Computed values

Be2Cs2O3 (Fmm2) was studied in r²SCAN+rVV10, where its volume equals 20.0 Å³ per atom.
O9P2Te2 (Cc) was studied in r²SCAN, where its energy of formation equals -1.76 eV per atom. In the lab, it shows a formation enthalpy of -2264.4 kJ/mol (298 K).
Gd2O9Th3 (P-3m1) was studied in r²SCAN, where its volume equals 14.5 Å³ per atom.
GdN5Sn3 (Cmcm) was studied in GGA-PBE, where its calculated least direct gap equals 0.97 eV.
Within r²SCAN+U+V (U and V by linear response), Co3MnF12 (C2/c) (element: Mn) is found to have a largest moment of an atom by r2SCAN+U+V of 3.32 μB.
CuF4Mn (Cc) was studied in r²SCAN, where its largest atomic moment equals 3.99 μB, its magnetisation equals 0.64 T, its size of the spin polarisation at Fermi level equals 100 % and its lead of parallel spins over the best other order equals -33 meV per magnetic atom.
ThI2Cl2 (C2/m) was studied in r²SCAN+rVV10, where its density equals 4.89 g/cm³, its energy above competing phases equals 25 meV/atom and its cohesive energy equals 4.35 eV/atom.
Within GGA-PBE, F6GaTb (Imma) is found to have a volume of 21.3 Å³ per atom.
CaO5V2 (Pmmn) was studied in r²SCAN, where its energy of formation equals -2.92 eV per atom.
BeLiN (R3m) was studied in r²SCAN+rVV10, where its shear modulus equals 101 GPa and its Young's modulus equals 235 GPa.
KC2N3 (P-62m) was studied in r²SCAN, where its net moment equals 0.00 μB per atom.
Mg2NiRh (Fm-3m) was studied in r²SCAN, where its energy of formation equals -0.32 eV per atom.
Within GGA-PBE, Cs3MnO4 (I-42m) is found to have a density of 4.34 g/cm³, an energy above competing phases of -98 meV/atom and a cohesive energy of 3.97 eV/atom.
AgTe6Ti3 (P-31m) was studied in r²SCAN+rVV10, where its energy of formation equals -0.71 eV per atom.
Tl3Y (P63/mmc) was studied in r²SCAN, where its density equals 10.92 g/cm³, its energy above competing phases equals 64 meV/atom, its cohesive energy equals 2.83 eV/atom and its states at Fermi level equals 0.43 per eV per atom.
Within r²SCAN+D4, orpiment (As2S3) (P21/c) is found to have a calculated band gap of 2.15 eV. Experimentally, it has a band gap of 2.5 eV (monoclinic).